DFT results

HSE06 predicts that the (011) surface plane of FeVO4 in Cmcm (top layer 3 O, then O, from the bulk band edges) has an ionization energy of 9.06 eV.

r2SCAN gives a dilute Hf solute in BaIr2Si2 in P21/c (remark: it replaces Si; with a chemical potential of -1.85 eV for the replaced atom) a heat of solution from its element of -0.11 eV.

r2SCAN predicts that the (110) surface plane of C15 HfFe2 (top layer a half-occupied layer of Fe, then HfFe) has an outer atoms move out from slab middle (Fe) of -0.14 Å.

r²SCAN with HSE06 band edges gives cobalt incorporated on the zinc sublattice (Co_Zn) in Zn2Si2As3P in C2 a unpaired electrons (charge 0) of 3 and a unpaired electrons (charge -1) of 2.

r2SCAN predicts that an isolated In solute atom in Ti4GeSi7 in P-1 (remark: it replaces Si; with a chemical potential of -0.05 eV for the replaced atom) has a heat of solution from its element of 1.07 eV.

r2SCAN predicts that the (10-11) surface plane of Sc4SbS3 in P6_3/mmc (top layer Sb (out of ScSb), then Sc, Sc, S, ScS, Sb (out of ScSb), S, Sc (out of ScSb) and Sc and, on the other side, top layer Sb (out of ScSb), then Sc (out of ScSb), Sc, Sc, S, S, ScS, ScSb, S, Sc (out of ScSb) and Sc) has a mean surface energy of 0.96 J/m² and a mean tensile surface stress averaged over directions of 1.7 N/m.

HSE06 gives the (110) surface of Ca2PtO4 in Pbam (ending in Ca over O, from the bulk band edges) an ionization energy of 3.95 eV.

r²SCAN+U gives the (110) surface of TaVO4 in C2/m (ending in O over O and V, from the bulk band edges) an ionization energy of 5.41 eV.

HSE06 gives the arsenic–oxygen complex (As_Ge–O_i) in diamond-cubic Ge in Fd-3m a net spin moment (charge +1) of 0 μB.

r²SCAN+U predicts that the (210) surface plane of Mn3SiO4F2 in Pnma (top layer Mn, then F (out of OF), O (out of OF) and MnSiO2) has a calculated gap at face of 2.49 eV.

r2SCAN predicts that the (010) surface of DyNiGa2 in Cmcm (ending in Dy over 2 Ga) has an outer atoms move out from slab middle (Dy) of -0.17 Å.

DD-RSH-CAM gives indium incorporated on the cadmium sublattice (In_Cd) in AgCd2GaSe4 in I-42m a transition level above valence band (+1/0) of 1.92 eV and a transition level below conduction band (+1/0) of 0.01 eV.